With r2SCAN+rVV10//rev-vdW-DF2, we obtain for the dissociation of adsorbed C2H6 into adsorbed C2H5 and H on the Al/Ru-terminated RuAl(110) surface (remark: the same calculation in rev-vdW-DF2 missed its lab check; the slab's lower magnetic state isn't used) an activation barrier from the adsorbed reactant of 0.65 eV and an energy of the transition state relative to the gas-phase reactant of 0.20 eV.
With r2SCAN+rVV10 on r2SCAN geometries, we obtain for the recoil ejection of Ga(OH) from the surface of GaN(10-10) with one OH on each top Ga and one H on each top N (0.99 nm² cell, 0 K, initial velocity along the outward normal given to the whole Ga(OH) unit, which is anchored by 3 Ga-N bonds and whose Ga sits 2.15 Å below the top atom) (remark: not checked against measurements) a frozen-atom removal energy (to take neutral Ga(OH) far away with every atom frozen) of 7.71 eV.
With DFT (PBEsol), we obtain for interstitial N at the prismatic ⟨a⟩ edge dislocation in Zr [P63/mmc] (Burgers vector 1/3⟨11-20⟩, line along [0001], glide plane (1-100), one defect per 10.2 Å of line) (remark: the same calculation in r2SCAN missed its lab check in other metals) a binding energy to the dislocation (positive if they attract) of 0.11 eV.
With hybrid DFT (HSE06), we obtain for vanadium replacing Hf in monoclinic hafnium(IV) oxide (charge -1, spin 1, about C1 symmetry, nucleus: Hf with 7 O at 2.04 to 2.25 Å, 3.4 Å from the atom with the most spin) (remark: hardly checked against measurements for such a metal; the isotropic part lacks core polarization) a principal ¹⁷⁷Hf hyperfine value (smallest in size) of 2.33 MHz, a principal ¹⁷⁷Hf hyperfine value (middle in size) of 2.48 MHz and a principal ¹⁷⁷Hf hyperfine value (largest in size) of 2.82 MHz.